First-principles data

r2SCAN shifted to the HSE06 gap run on CsKPdH₂ (cesium potassium palladium hydride) (I4mm) finished: direct absorption at 589 nm = 7.5 per μm